{"compound": "SiO2", "space_group": "P6322", "method": "HSE06", "remark": "doubtful", "harmonic average of the effective mass of holes over crystal directions [m_e]": 1.601}
{"compound": "C₁₀H₁₈", "space_group": "P2₁/c, no. 14", "system": "at a pressure of 1 GPa", "method": "TM", "harmonic average of the effective mass of holes over crystal directions [m_e]": 2.448}
{"compound": "CsCl-type SrS", "method": "rSCAN", "harmonic average of the effective mass of holes over crystal directions [m_e]": 0.449}
{"compound": "Al₃B₂Sb₅", "space_group": "I-4m2, no. 119", "method": "TASK", "harmonic average of the effective mass of holes over crystal directions [m_e]": 0.202}
{"compound": "SrZrTi2O7", "space_group": "C2", "method": "revTPSS", "remark": "doubtful", "harmonic average of the effective mass of holes over crystal directions [m_e]": 3.027}
{"compound": "rhombohedral S", "space_group": "R-3", "system": "at 0.5 GPa", "method": "rev-vdW-DF2", "harmonic average of the effective mass of holes over crystal directions [m_e]": 2.050}
{"compound": "YGaCl₆", "space_group": "R-3, no. 148", "system": "in the BiGaCl₆ lattice", "method": "LMBJ", "harmonic average of the effective mass of holes over crystal directions [m_e]": 3.495}
{"compound": "CaMg₂S₃", "space_group": "C2/m, no. 12", "method": "HLE16", "harmonic average of the effective mass of holes over crystal directions [m_e]": 0.699}
{"compound": "Al3N2P", "space_group": "Cmc21", "system": "on the lattice of Ga3N2P", "method": "HSE06", "remark": "doubtful", "harmonic average of the effective mass of holes over crystal directions [m_e]": 2.084}
{"compound": "InAl₅P₂As₄", "space_group": "P3m1, no. 156", "system": "biaxially strained by -1.5% in the (0001) plane", "method": "PBEsol+SOC", "harmonic average of the effective mass of holes over crystal directions [m_e]": 0.240}
{"compound": "NaCa₄Ta₃O₁₂", "space_group": "Im-3m, no. 229", "method": "HSE06", "remark": "doubtful", "harmonic average of the effective mass of holes over crystal directions [m_e]": 2.799}
{"compound": "SnCd₃SeTe₃", "space_group": "R3m, no. 160", "method": "BLYP", "harmonic average of the effective mass of holes over crystal directions [m_e]": 1.496}